formula	case	method	remark	ΔE_pass vs. H2 and F2 molecules, Fermi level at the Si midgap (exothermic < 0) [eV]	passivation reaction energy (negative if exothermic) from HF (Fermi level at mid-gap of Si) [eV]
N vacancy with added H and F near the interface of Si3N4 on Si(001)	depth in Si = 0.1 Å, relative to interface 1	HSE06	one site in one model; not checked against measurements	-5.51	-2.60